Calculated properties

Q: What does HSE06 give for A-type lanthanum oxide?
A: The calculated band gap is 5.28 eV.
When it is measured, the band gap is 6.0 eV.

Q: What does r2SCAN give for Sc5Al2P7 [No. 12] (-2% biaxial strain in the (010) plane)?
A: The density of states within about 0.4 eV of the Fermi level is 0.111 states/eV per atom, the energy relative to the unstrained cell is 12.06 meV/atom and the mean in-plane stress, positive in tension is -5.450 GPa.